Computed values

the reaction Ir(CH2CHCHCH2)(Cp)* → Ir(cyclo[CCHCHCHCH])(CH2CHCHCH2)* + H* on Ir(111) precovered with 7.4 O per nm², 1.61 nm² cell / harmonic transition-state theory on rev-vdW-DF2 (remark: this method missed its lab check on clean surfaces' barriers; any barrier to entering the layer is left out; may be too fast, as any rise to the separated fragments isn't counted) / log10(reaction probability per collision from the gas) at 300 °C, site blocking by the layer ignored 0.0
Mn on Si at the coincident-site interface of tetragonal MoSi2 (110) and β Si3N4 (0001), one solute atom per 0.53 nm², matched at 3:1 surface cells, rotated by 29.9°, Si3N4 strained by 3.1% and 2.8% / DFT (r2SCAN) (remark: not checked against measurements; an idealized interface, with no sites tried inside the Si3N4; the fracture surfaces are metastable) / free-surface segregation energy from a substitutional site in bulk MoSi2 (negative if bound), solute on the MoSi2 fracture surface -1.24 eV
La- and Mo-codoped o-Hf0.5Zr0.5O2 (Pca2₁), La at 12.5% and Mo at 6.25% of the cation sublattice, stress-free, one quasi-random Hf13Zr13La4Mo2O64 cell / r2SCAN+rVV10 / effective number of nearest neighbors of La 6.8 / mean bond length around La 2.386 Å / effective number of nearest neighbors of Hf 6.5 / mean bond length around Hf 2.130 Å / effective number of nearest neighbors of Zr 6.4 / mean bond length around Zr 2.143 Å
the reaction Ru(chd)(CO)3* → Ru(chd)(CO)2* + CO* on Al-terminated RuAl(100) precovered with 1.9 CH3CH(CH2)CH3 per nm², 1.61 nm² cell, chd: 1,3-cyclohexadiene / optB88-vdW//rev-vdW-DF2 (remark: the same calculation in rev-vdW-DF2 missed its lab check on clean surfaces' barriers; DFT didn't follow the whole path) / activation energy from the adsorbed reactant 0.41 eV / ΔE_TS relative to the clean surface (gas-phase reference for both) -0.28 eV